crystal	case	theory	remark	d_min(Si–Si) [Å]	maximum bond distance r_max(Si–Si) [Å]	Si(surface)-O(adsorbate) bond distance [Å]
p(2×2) asymmetric-dimer reconstruction of clean Si(100)	surface Si atom (bonded to 3 Si, and to O of the adsorbate; 0.4 Å below the adsorbate-free surface's top heavy atom) beside intact adsorbed CF3COOH, adsorbed at an areal density of 0.85/nm²	r²SCAN+rVV10	at best metastable, as a reacted form is lower	2.34	2.35	1.72